Computed values

Li2NiF6 [P312] / r2SCAN+U / density 3.44 g/cm³ / energy above competing phases 19 meV/atom
PdLi3H3 [P4/mmm, tetragonal] / PBEsol / density 3.37 g/cm³ / states at Fermi level 0.06 per eV per atom
Ga2Pt2Ba [I4/mmm, tetragonal] / r2SCAN / density 10.33 g/cm³ / energy above competing phases 72 meV/atom / cohesive energy 4.66 eV/atom / states at Fermi level 0.47 per eV per atom
CuYSb2 [P4/nmm, tetragonal] / r2SCAN+rVV10 / density 7.28 g/cm³ / energy above competing phases -2 meV/atom / cohesive energy 4.22 eV/atom / states at Fermi level 0.31 per eV per atom
Sn2SF2 [C2/m, monoclinic] / rev-vdW-DF2 / density 4.92 g/cm³
Cd2Ca [P6_3/mmc, hexagonal] / r2SCAN / density 5.89 g/cm³ / energy above competing phases -62 meV/atom / cohesive energy 1.78 eV/atom / states at Fermi level 0.42 per eV per atom
PbY2C [P6_3/mmc, hexagonal] / r2SCAN+rVV10 / density 7.26 g/cm³ / energy above competing phases 4 meV/atom / cohesive energy 5.55 eV/atom / states at Fermi level 0.38 per eV per atom
AlCuP4 [P4_3, tetragonal] / r2SCAN / density 3.13 g/cm³ / energy above competing phases 19 meV/atom / cohesive energy 3.84 eV/atom
Ca3SrSb2O [Imm2, orthorhombic] / r2SCAN / density 4.07 g/cm³ / energy above competing phases 92 meV/atom / cohesive energy 4.07 eV/atom
In3SCl [R3c, rhombohedral] / r2SCAN+rVV10 / density 4.53 g/cm³ / energy above competing phases 272 meV/atom / cohesive energy 2.88 eV/atom
Nb2Te4O13 [P21/c] / r2SCAN+D4 / density 5.12 g/cm³
Te3O5F2 [P21] / r2SCAN+rVV10 / density 5.38 g/cm³ / energy above competing phases 49 meV/atom / cohesive energy 3.74 eV/atom